crystal; system; theory; remark; result
Si(100)-(2×1), with one F on each dimer atom; etch step F2(g) → F (on a further Si and a further Si) + F (on its neighbour Si), with the surface's Si-Si parted (the first reaction of F2 near the Si-Si dimer bond of (*Si)2(*SiF)SiF), 1.18 nm² cell; RPBE//r2SCAN+rVV10; not checked against measurements; "reactant adsorption energy before reaction (negative means binding) 0.27 eV; reaction energy referenced to the separated reactants -5.65 eV"
α-cristobalite SiO2(101) with a surface fluorine density of 4.9 nm⁻²; "etch step (*O)2SiF2 + CHF3(g) → (*O)SiF3 + *OCHF2 (CHF3 breaking the Si-O back bond; once the site has reacted with 1 HF), computational cell spanning 1.63 nm² in the surface plane"; HSE06-D3(BJ)//r2SCAN+rVV10 with a CCSD(T) cluster correction; not checked against measurements; "E_ads of the reactant (negative if bound) -0.19 eV; ΔE_rxn from isolated reactants to product 0.18 eV"